First-principles data

formula; symmetry; functional; result
Fe4MnTi5; P4/mmm, #123; r2SCAN; states at the Fermi level 0.32 per eV per atom
Ti3CrLi4S8; Cm, #8; r2SCAN; volume 16.1 Å³/atom